Calculated properties

- monoclinic AgMg₁₁Ca (C2/m, No. 12): r2SCAN ωp 5.14 eV, √⟨v_F²⟩ 7.21 ×10⁵ m/s, bulk resistivity × electron mean free path 14.4 ×10⁻¹⁶ Ω m², ħω_p,min 5.02 eV, Drude plasma energy (maximum over directions) 5.38 eV, product of resistivity and electron mean free path along the most favourable axis 13.8 ×10⁻¹⁶ Ω m²
- hexagonal AmCs₆S₄ (P6₃mc, No. 186): r2SCAN+rVV10 density-of-states mass of conduction electrons 0.80 m₀, effective DOS Nc (T = 300 K) 1.8e+19 per cm³, energy offset of the next same-spin conduction band 0.64 eV, mdh* 25 m₀, valence band effective density of states Nv at 300 K 3.2e+21 per cm³, energy separation to the next valence band of the same spin 0.00 eV